Computed values

crystal	space group	theory	computed excess of the least direct gap over the band gap by DD-RSH-CAM [eV]
tetragonal Ba2MoO5	#99	DD-RSH-CAM with spin-orbit coupling	0.08
rhombohedral O6PbSnTiZr	#160	DD-RSH-CAM with spin-orbit coupling	0.00
zinc-blende BeS	F-43m	DD-RSH-CAM	2.77
monoclinic CaO2Pd	#12	DD-RSH-CAM with spin-orbit coupling	0.94
cubic AsK2O6Ta	#225	DD-RSH-CAM with spin-orbit coupling	0.05
wurtsalt N2ZnZr	#156	DD-RSH-CAM with spin-orbit coupling	0.66
tetragonal BBe2CuSe4	#121	DD-RSH-CAM with spin-orbit coupling	0.00
hexagonal MoS2Se2W	#187	DD-RSH-CAM with spin-orbit coupling	0.00